Au₅In (space group P4/mmm, no. 123) was studied in PET-OMat-S (machine-learned potential), where its ΔEf equals -0.1 eV atom⁻¹.
Within SevenNet-l3i5+D3(BJ) (machine-learned potential), InSnTe (space group R-3m, no. 166) is found to have an incompressibility of 27 GPa.
TiAgCuAl (space group F-43m, no. 216) (on the lattice of ScAgCuAl) was studied in DFT-r2SCAN, where its average nearest-neighbor distance equals 2.762 Å and its mean distance d_avg of the 8 nearest atoms from the Ti site equals 2.762 Å.
Within DFT-r2SCAN, LiCo2Si (space group Fm-3m) is found to have a ΔEf of -0.3 eV atom⁻¹.
HfScIr₂ (space group P4₂/mmc, no. 131) (+1.2% uniaxial strain along [100]) was studied in vdW-DF3-opt2 (remark: doubtful: the cells may differ in a second way, such as a distortion that only some of them made, so their differences needn't come from the stated change), where its N(E) within ~0.4 eV of EF equals 0.598 states/eV per atom.
TaAsSe (space group P4/nmm, no. 129) was studied in DFT-r2SCAN (remark: without LO-TO splitting), where its highest optical phonon frequency at Γ equals 248 cm^-1.
Within DFT-HSE06, K₂O (dipotassium oxide) (space group R-3m, no. 166) is found to have a me* of 0.63 m_e.
Zn₂Hg₂SSe₃ (space group P3m1, no. 156) (+1.6% biaxial strain in the (0001) plane) was studied in PET-MAD-S 1.6 (machine-learned potential), where its strain energy per atom equals 3.781 meV/atom and its average in-plane stress (tensile positive) equals 1.479 GPa.
Within DFT-HSE06, Sc₂VAsO₈ (space group Amm2, no. 38) (+1.5% biaxial strain in the (001) plane) is found to have a longest O bond length in the first coordination shell of 1.766 Å and a strain perpendicular to the (001) plane of -1.493 %.
SbGa₃Se₄Te₂ (space group Cm, no. 8) was studied in PET-MAD-S 1.6 (machine-learned potential), where its average volume per atom equals 30 Å³ per atom.
Within DFT-r2SCAN, C₁₃P₂ (space group R-3m, no. 166) is found to have a computed band-gap energy of 1.7 eV.
Within MS1, Ru₂Ir₉Co (space group P4/mmm, no. 123) (+1.2% biaxial strain in the (001) plane) is found to have a N(E) within ~0.4 eV of EF of 0.882 states/eV per atom and a near-EF spin polarization of 6.79 %.
TaHf₂C₂ (space group R-3m, no. 166) was studied in DFT-PBEsol, where its average volume per atom equals 14 Å³ per atom.
Within MS-PBEl, RuF2Cl2 (space group Cmmm) (remark: not the ground state) is found to have a maximum atom-resolved spin moment of 1.525 μ_B.
Pt₂PdSe₆ (space group P-31m, no. 162) (P-31m order with 33% unlike pairs) was studied in r2SCAN+D3(BJ), where its ΔEf equals -0.4 eV atom⁻¹.
graphite (C) (space group P63/mmc) (+1.5% uniaxial strain along [1-100], other dimensions held) was studied in r2SCAN+rVV10, where its average nearest-neighbor distance equals 1.425 Å, its minimum first-shell distance around C equals 1.425 Å and its longest C bond length in the first coordination shell equals 1.437 Å.
Cu₅PdNi₂ (space group I4/mmm, no. 139) was studied in DFT-HSE06, where its incompressibility equals 153 GPa.
Within r2SCAN-L, Ga₂AlBP₃Sb (space group P3m1, no. 156) (+1.5% biaxial strain in the (0001) plane) is found to have a N(E) within ~0.2 eV of EF of 0.094 states/eV per atom.
YGeTaO₆ (space group P4₂nm, no. 102) was studied in DFT-r2SCAN, where its Debye temperature derived from elastic moduli equals 553.9 K.
Within PBEsol+DMFT, BaMnAs (space group P4/nmm, no. 129) (at 4.5 GPa) is found to have a largest paramagnetic-state d-shell local moment at long times of 2.413 μ_B and a max. d-shell μ_inst of 2.888 μ_B.
Mg₃STe₂ (space group Imm2, no. 44) was studied in DFT-PBEsol, where its reciprocal of the direction-averaged inverse hole effective mass equals 0.685 m_e, its Voigt–Reuss–Hill shear modulus equals 13.46 GPa, its Hill-averaged Young's modulus equals 36.49 GPa, its ν_VRH equals 0.356 and its polycrystalline longitudinal elastic wave velocity vl equals 4.203 km/s.
Within PET-MAD-S 1.6 (machine-learned potential), CaYAu2Sn2 (space group P-3m1) (remark: without LO-TO splitting) is found to have a highest optical phonon frequency at Γ of 188 cm^-1.
C14H8N2 (space group P21) (at 3 GPa) was studied in HSE06+D3(BJ) (remark: doubtful: the cell isn't fully relaxed), where its computed lowest direct bandgap equals 3.248 eV and its reciprocal of the direction-averaged inverse hole effective mass equals 1.768 m_e.
Within DD-r2SCANH, Cs₂NiTe₂ (space group C2/m, no. 12) is found to have a computed band-gap energy of 1.6 eV.
Within GAM, Ti₃MoRu₂ (space group P4/mmm, no. 123) is found to have an elastic modulus C33 of 337.4 GPa, an elastic modulus C44 of 103.2 GPa, a ν_VRH of 0.267, a polycrystalline longitudinal elastic wave velocity vl of 6.338 km/s, a polycrystalline shear wave velocity of 3.576 km/s and a Debye temperature derived from elastic moduli of 480.1 K.
Within r2SCAN+rVV10, SrTaCl7 (space group P21/m) (remark: doubtful: it includes the strain energy of another functional's geometry) is found to have a ΔEf of -1.9 eV atom⁻¹.
B6Sb (space group R-3m) was studied in HSE06@PBE, where its computed lowest direct bandgap equals 3.165 eV.
Within vdW-DF-cx, Y₂Sc₂BiTe₃ (space group Cmmm, no. 65) is found to have a ΔEf of -1.2 eV atom⁻¹.
Y₃ScO₆ (space group R3, no. 146) was studied in r2SCAN+D3(BJ)-ATM, where its computed band-gap energy equals 5.2 eV.
Within mBEEF, Ca₂Au₄GaGe₃ (space group P-4m2, no. 115) (at 8 GPa) is found to have an average volume per atom of 19 Å³ per atom.
wurtzite CdO (space group P63mc) was studied in AM05, where its lowest zone-center optical phonon frequency (negative if imaginary) equals 57.46 cm^-1.
Within Stillinger-Weber (force field), HgCdSeTe (space group Fmm2, no. 42) is found to have an incompressibility of 47 GPa.